Computed values

DFT (PBEsol) gives a neutral missing U atom (VU) in a sheet of I1 N1 U1 (24-atom supercell, elemental reference states) a defect formation energy of 3.33 eV.
DFT (r2SCAN) gives neutral antisite Mg on the Sc sublattice (MgSc) in Mg7 Sc1 (I4/mmm) (Mg-rich environment, 72 atoms per supercell) a defect formation energy of 0.37 eV.
r2SCAN+D3(BJ)-ATM gives a neutral native Si interstitial (Si_i) in Ca1 Ga1 La1 Si1 (Amm2) (28-atom supercell, elemental reference states) (remark: doubtful: it includes the strain energy of another functional's geometry) a defect formation energy of 1.11 eV.
hybrid DFT (HSE06) gives a neutral missing F atom (VF) (4-fold site) in F6 K1 Mn1 Rb2 (I4/m) (30-atom supercell, elemental reference states) (remark: doubtful: it includes the strain energy of another functional's geometry) a defect formation energy of 3.63 eV.